First-principles data

When the (10-10) surface of C14 Laves phase Mg2Ba (d_slab = 5.7 Å) is calculated with DFT (LDA) (remark: doubtful: it includes the strain energy of another functional's geometry), the γ_surf is 0.73 J m-2. When the (101) surface of tetragonal AlBaSiF in P4/nmm (d_slab = 11.5 Å) is calculated with DFT-r2SCAN, the γ_surf is 0.67 J m-2.